First-principles data

Compound  Symmetry  Theory  Result
Y2Pd6P  Fm-3m  DFT-r2SCAN  Y 4d projected DOS at the Fermi level (states/eV per Y atom) 0.47; Pd 4d projected DOS at the Fermi level (states/eV per Pd atom) 0.15; P 3p projected DOS at the Fermi level (states/eV per P atom) 0.28
orthorhombic Ba1 Pd1 Si2  Pmmn  DFT-r2SCAN  Ba 5d projected DOS at the Fermi level (states/eV per Ba atom) 0.38; Pd 4d projected DOS at the Fermi level (states/eV per Pd atom) 0.18; Si 3p projected DOS at the Fermi level (states/eV per Si atom) 0.32
CrV3Se6  P-1  DFT-r2SCAN  Cr 3d projected DOS at the Fermi level (states/eV per Cr atom) 0.16; V 3d projected DOS at the Fermi level (states/eV per V atom) 0.56; Se 4p projected DOS at the Fermi level (states/eV per Se atom) 0.085
Zn2Pt2O7  Fd-3m  DFT-r2SCAN  Zn 3d projected DOS at the Fermi level (states/eV per Zn atom) 0.11; Pt 5d projected DOS at the Fermi level (states/eV per Pt atom) 0.90; O 2p projected DOS at the Fermi level (states/eV per O atom) 0.58